Simulation summary

Q: What does PBEsol ΔSCF on r2SCAN+rVV10 geometries give for an N atom (in C2H7NSi; bonded to 2 C and Si) of the adsorbed product of the step O-H* + O-SiH(NMe2)2* → (O)2SiH(NMe2)* + HNMe2 (earlier: SiH(NMe2)3 binds at O-H and loses NMe2 as HNMe2) on amorphous SiO$_{2}$ surface with OH at an areal density of 4.1 nm⁻² (coverage 0.69 per nm²) (remark: its lab check passed, but had no case like this; one small patch, and a learned potential made the glass; the surface is metastable, as it has a lower form; the product may have lower forms)?
A: The binding energy E$_{b}$ of the nitrogen 1s level with respect to the vacuum level of the surface without adsorbates (calibrated to one measured line) is 404.49 eV.

Task: estimate the PBEsol ΔSCF on r2SCAN+rVV10 geometries result for a surface N atom (bonded to 2 H and Si, and to Si of the adsorbate; donating 2 H bonds to N; 0.1 Å below the adsorbate-free surface's top heavy atom) beside intact adsorbed Si2Cl6 on β-Si3N4(0001) with 6.0 NH2 and 6.0 NH per nm² (coverage 0.67 per nm²) (remark: its lab check passed, but had no case like this).
Answer: binding energy E$_{b}$ of the nitrogen 1s level with respect to the vacuum level of the surface without adsorbates (calibrated to one measured line) 403.17 eV and E$_{B}$(N 1s) − E$_{B}$(substrate N 1s) 2.62 eV

Q: What does HSE06 ΔSCF on r2SCAN+rVV10 geometries give for an N atom (bonded to 2 H and N, and to Hf of the surface) of intact adsorbed N2H4 on pristine ($\bar{1}$11) facet of m-HfO$_{2}$ (coverage 0.76 per nm²) (remark: its lab check passed, but had no case like this)?
A: The binding energy E$_{b}$ of the nitrogen 1s level with respect to the vacuum level of the surface without adsorbates (calibrated to one measured line) is 407.17 eV.

Q: What does r2SCAN ΔSCF on r2SCAN+rVV10 geometries give for an N atom (in AlClH2N; bonded to 2 H and Al; accepting 2 H bonds from N, donating an H bond to N) of the adsorbed product of the step N-AlMeCl* + NH3 → N-AlCl(NH2)* + CH4 (earlier: AlMe2Cl monomer binds at N-H and loses Me as CH4) on AlN(10$\bar{1}$0) surface with every topmost Al capped by one NH$_{2}$ and every topmost N by one H (coverage 1.08 per nm²) (remark: its lab check passed, but had no case like this; the product may have lower forms)?
A: The binding energy E$_{b}$ of the nitrogen 1s level with respect to the vacuum level of the surface without adsorbates (calibrated to one measured line) is 401.85 eV, the E$_{B}$(N 1s) − E$_{B}$(substrate N 1s) is 0.98 eV, the initial-state component of the N 1s binding energy shift with respect to the substrate line is -0.12 eV and the ΔBE_final(N 1s) vs. substrate peak is 1.10 eV.